DFT results

Crystal  Symmetry  Case  Functional  Remark  Result
TiCo₄Al₃  I4/mmm  at p = 9 GPa  PBEsol  -  density of states within about 0.2 eV of the Fermi energy 0.728 states/eV per atom; spin polarization near the Fermi level 17.32 %; maximum site-projected spin moment 0.118 μB
Pd₅Ag₂Te  I4mm  uniaxial [001] strain of -1.2%  rSCAN  -  density of states within about 0.2 eV of the Fermi energy 0.406 states/eV per atom
WAlO4  Cmmm  +1.5% uniaxial strain along [010]  PBEsol  -  density of states within about 0.2 eV of the Fermi energy 0.224 states/eV per atom; energy relative to the unstrained structure 2.511 meV/atom; uniaxial stress (tension positive) 5.286 GPa
Mn₂Fe₂Pd₃  Imm2  -  PBEsol  doubtful  density of states within about 0.2 eV of the Fermi energy 0.956 states/eV per atom; spin polarization near the Fermi level 8.57 %; maximum site-projected spin moment 2.518 μB